DFT results

Calculations on a free-standing 2D crystal of 1T-SnSSe (layer count 2) with PBEsol+D3 (remark: doubtful) yield an E_vac − E_VBM of 6.32 eV. Calculations on Sn₂Ge₂SeTe₃ (space group Cm, #8) with HSE06@PBE yield a calculated smallest valence-to-conduction band gap at the same k-point of 0.698 eV. Calculations on thortveitite-type Cd₂V₂O₇(110) (16.6 Å thin film) with PBE yield an E_vac − E_VBM of 7.16 eV. Calculations on alpha-Sc with PBEsol yield a length of lattice vector a of 3.275 angstrom, a c of 5.077 angstrom, a density of 3.166 g/cm3, a mean nearest-neighbor separation of 3.165 angstrom and a Sc–neighbour distance averaged over the 12 closest atoms of 3.220 angstrom. In the lab, it shows a = 3.309, c = 5.256 Å (hcp) and a density of 2.99 g/cm³ (hex). With PBE, we obtain for a sheet of In6TeSe3S2 a mean nearest-neighbor separation of 2.644 angstrom, a separation of the outermost nuclei along the surface normal of 5.689 angstrom, a length of lattice vector a of 4.084 angstrom, a b lattice parameter of 21.13 angstrom, a Se–neighbour distance averaged over the 3 closest atoms of 2.680 angstrom and a Te–neighbour distance averaged over the 3 closest atoms of 2.854 angstrom. Calculations on a free-standing 2D crystal of In₃GaSe₄ (space group Pm, #6) (thickness 1 layer) with HSEsol (remark: doubtful) yield an E_vac − E_VBM of 6.56 eV. Calculations on GaAlSb₂ (space group R3m, #160) with r²SCAN yield a calculated largest energy gap near the Fermi level of 0.661 eV and a calculated gap between the highest occupied and lowest unoccupied levels of 0.661 eV. With LDA, we obtain for a Br dopant on a Se site in Pb₄S₂SeTe (space group R3m, #160) (site fraction 1/4) (remark: doubtful: it includes the strain energy of another functional's geometry) a substitution energy of -0.16 eV. With LDA, we obtain for a neutral native Li interstitial in hexagonal close-packed Li (relative to the pure elements, supercell of 48 atoms) (remark: doubtful: it includes the strain energy of another functional's geometry) an E_form of 0.61 eV. With WC, we obtain for InAlPSb(112̄0) (space group P3m1, #156) (8.5 Å thin film) a calculated smallest valence-to-conduction band gap at the same k-point of 1.258 eV. With HSE06, we obtain for a neutral native P interstitial in Al₂PAs (space group R3m, #160) (biaxially strained by -1% in the (0001) plane ({111} in cubic notation), cell of 28 atoms) a calculated largest energy gap near the Fermi level of 0.610 eV, a calculated gap between the highest occupied and lowest unoccupied levels of 0.419 eV, a cell spin magnetic moment of 0.999 μB and a maximum atom-resolved spin moment of 0.156 μB. With SCAN, we obtain for LiBiSeTe (space group Pmn2₁, #31) (remark: doubtful: it includes the strain energy of another functional's geometry) a formation energy from the elements of -0.56 eV/atom.